Cu3Ta7O19 in P63/m, No. 176 (element: O) was studied in r2SCAN meta-GGA, where its mean screening shift of O 1s equals 1.27 eV. Within r2SCAN meta-GGA, M′-SmTaO4 is found to have a mean screening shift of O 1s of 1.55 eV. Within r2SCAN meta-GGA, K3CuW2O8 in P-1, No. 2 (element: O) is found to have a mean screening shift of O 1s of 1.69 eV.